Computed values

* rhombohedral Ir<sub>3</sub>Te<sub>2</sub>Se<sub>6</sub> [R-3]: r2SCAN bulk modulus K 85 GPa
* cubic Ru<sub>2</sub>FeAl [Fm-3m]: r2SCAN ΔH<sub>f</sub> -0.39 eV atom⁻¹
* tetragonal SrCoIrB<sub>2</sub> [I-4m2]: r2SCAN abs. cross section per particle volume (small sphere in water, 400–700 nm) 16 μm²/μm³, abs. cross section per particle volume (small sphere in water, 700–1350 nm) 8.2 μm²/μm³
* tetragonal ordered KI<sub>0.2</sub>Br<sub>0.8</sub> [I4/mmm]: r2SCAN+rVV10 V<sub>zz</sub> at the I nucleus 2.24 ×10²¹ V/m², η<sub>Q</sub>(I) 0.00, magnitude of e²qQ/h at the I site 37.2 MHz, I NQR frequency ν<sub>NQR</sub> (highest line) 11.2 MHz
* orthorhombic SrHfS<sub>3</sub> [Pmc2<sub>1</sub>]: r2SCAN cell volume per atom 23.6 Å^3/atom
* monoclinic Cs<sub>2</sub>SrAs<sub>2</sub>O<sub>7</sub> [C2/c]: r2SCAN ΔH<sub>f</sub> -2.06 eV atom⁻¹
* monoclinic CaEu<sub>2</sub>TaO<sub>6</sub> [P2<sub>1</sub>/c]: r2SCAN magnetic moment 0.00 Bohr magnetons per atom
* trigonal CsCm(SeO<sub>4</sub>)<sub>2</sub> [P-3]: r2SCAN calculated band gap including spin-orbit coupling 3.49 eV
* tetragonal V<sub>4</sub>Ni<sub>15</sub>Cu [P4/mmm]: r2SCAN V 3d partial density of states at the Fermi level per eV per V atom 1.35, Ni 3d partial density of states at the Fermi level per eV per Ni atom 0.41, Cu 3d partial density of states at the Fermi level per eV per Cu atom 0.29
* monoclinic La<sub>4</sub>Sb<sub>3</sub>Se [P2/c]: r2SCAN+rVV10 DOS at E<sub>F</sub> with SOC 0.31 per eV per atom
* SbPO4 [P21/m]: r2SCAN+rVV10 ratio of bulk to shear moduli (K/G) 1.84, longitudinal sound velocity v<sub>L</sub> 4.22 km s⁻¹, shear wave velocity 2.37 km s⁻¹, Debye velocity 2.63 km s⁻¹, Debye temperature 330 K, glass limit of κ<sub>lat</sub> 0.88 W m⁻¹ K⁻¹
* trigonal InAl<sub>2</sub>Ge<sub>2</sub> [P-3m1]: r2SCAN G-modulus 22.1 GPa, tensile modulus 58.5 GPa, Poisson ratio 0.32, density 4.88 g/cc, modulus of hydrostatic compression 52.8 GPa, universal anisotropy index A^U 0.39